DFT results

Formula, Case, Method, Calculated band gap [eV], experimental value
2H-zinc monosulfide, "ε_[112̄0] = +1.2%, uniaxial", MS-PBEl, 2.56, "unstrained ZnS (2H, P63mc): band gap 3.91 eV (2 K, gap at Gamma)"